First-principles data

| Compound | Space group | System | Theory | Result |
|---|---|---|---|---|
| ZrSrGe₂O₇ | No. 5 | - | r²SCAN + spin-orbit coupling | r2SCAN gap with the coupling 4.67 eV |
| Pd₃Yb₂Ge₅ | No. 72 | - | r²SCAN | electrons per atom (filled shells, Yb 5d) 1.9; band centre from the Fermi level (filled shells, Yb 5d) -4.06 eV; electrons per atom (filled shells, Yb 4f) 13.7; band centre from the Fermi level (filled shells, Yb 4f) -0.34 eV; electrons per atom (filled shells, Pd 4d) 9.2; band centre from the Fermi level (filled shells, Pd 4d) -3.99 eV |
| Zn₈Pt | No. 139 | - | r²SCAN | bulk modulus 114 GPa |
| RhZnNa₂F₇ | No. 74 | - | r²SCAN | mean Bader charge (Na) 0.92 e; mean Bader charge (Zn) 1.53 e; mean Bader charge (Rh) 1.66 e; mean Bader charge (F) -0.72 e |
| Ca₂BaSi₆ | No. 71 | - | r²SCAN | plasma frequency 2.40 eV; rms Fermi velocity 5.91 ×10⁵ m/s; resistivity times mean free path 52.0 ×10⁻¹⁶ Ω m²; lowest plasma frequency 2.10 eV; highest plasma frequency 2.79 eV; resistivity times mean free path along best axis 41.3 ×10⁻¹⁶ Ω m² |
| Bi₃SbAs₄ | No. 221 | - | r²SCAN+rVV10 | electrons per atom (filled shells, Bi 6s) 1.9; band centre from the Fermi level (filled shells, Bi 6s) -10.93 eV; electrons per atom (filled shells, Bi 6p) 2.6; band centre from the Fermi level (filled shells, Bi 6p) -3.84 eV; electrons per atom (filled shells, Sb 5s) 1.8; band centre from the Fermi level (filled shells, Sb 5s) -8.96 eV |
| Sn₂CuNiLa | No. 129 | tin-119 Mössbauer spectra | r²SCAN | mean isomer shift against CaSnO3 or SnO2 1.80 mm/s |
| SnThLi₂Se₄ | No. 10 | - | r²SCAN+rVV10 | electrons per atom (filled shells, Se 4p) 4.7; band centre from the valence band top (filled shells, Se 4p) -2.82 eV |
| Ga₂Sc₆C | No. 225 | - | r²SCAN | nearest neighbours (Sc–C) 2.19 Å; nearest neighbours (Sc–Ga) 3.14 Å |
| Rh₁₂Zr₄P | No. 229 | - | r²SCAN | volume 15.2 Å³/atom |
| Zr₃S | No. 82 | - | r²SCAN | absorption of a small sphere in water (400 to 700 nm) 13 μm²/μm³; absorption of a small sphere in water (700 to 1350 nm) 4.2 μm²/μm³ |
| C14H13N3OS | P-1 | - | r²SCAN+rVV10 | electron mass (at 18° from [101]) 1.8 m_e; electron mass (at 17° from [011]) 4.4 m_e; electron mass (at 10° from [11−1]) 8.7 m_e |